formula  symmetry  functional  result
CePdGeH  No. 129  r²SCAN  Fermi-level DOS projected onto Ce 5d orbitals (per eV per Ce atom) 0.56; Fermi-level DOS projected onto Ce 4f orbitals (per eV per Ce atom) 0.84; Fermi-level DOS projected onto Pd 4d orbitals (per eV per Pd atom) 0.41; Fermi-level DOS projected onto Ge 4s orbitals (per eV per Ge atom) 0.025; Fermi-level DOS projected onto Ge 4p orbitals (per eV per Ge atom) 0.49; Fermi-level DOS projected onto H 1s orbitals (per eV per H atom) 0.018
Cs3Tb2TmS6  No. 12  r2SCAN+rVV10 shifted to the HSE06 gap  n(589 nm, E ⊥ ab) 2.23; refractive index n along [010] at λ = 589 nm 2.30; refractive index at 589 nm for light polarized along a 2.30